Calculated properties

Compound; Symmetry; Functional; Mean distance from Y to its 7 nearest neighbours [Å]; Mean distance from Lu to its 7 nearest neighbours [Å]
Y3LuSi4; Cm, monoclinic; DFT (r2SCAN); 2.993; 2.982